formula; space group; case; theory; remark; result
SbI₃Cl₂F₆; P1̄, triclinic; -; SevenNet-0+D3(BJ) (machine-learned potential); -; mean atomic volume 24.9 Å3/atom
ordered Sb₀.₅As₁.₅In; P6̄m2, hexagonal; neutral In_Sb, periodic cell with 24 atoms; DFT-LDA; -; "average nearest-neighbor outward relaxation at the defect site -0.027 Å; greatest distance moved by any host atom 0.030 Å"
ordered In₀.₂₅Ga₀.₇₅Te₀.₅Se₀.₂₅S₀.₂₅; -; 2D slab; DFT (PBE); doubtful; electron affinity χ 4.21 eV
ordered W₀.₅Mo₀.₅(100); Cmmm, orthorhombic; 6.3 Å thin film; DFT (PBEsol); -; DOS within ~0.2 eV of EF 1.236 states/eV per atom